First-principles data

Crystal  System  Theory  Remark  Zinc–oxygen distance for the 2 closest oxygen neighbors [Å]  Harmonic zinc–oxygen stretch constant for the 2 closest oxygen atoms [eV/Å²]  Zinc–oxygen separation for the 3rd to 4th closest neighbouring oxygen atoms [Å]  Spring constant for stretching between zinc and the 3rd to 4th closest oxygen atoms [eV/Å²]  Zn–O distance (5th to 6th nearest O atoms) [Å]  Radial spring constant between zinc and the 5th to 6th closest oxygen atoms [eV/Å²]
bixbyite diindium trioxide  $\mathrm{Zn_{In}}$ center, In site of C2 symmetry, q = 0, 1 unpaired e⁻  hybrid DFT (HSE06)  its small supercell probably lowers the symmetry  2.09  1.8  2.13  1.8  2.21  0.0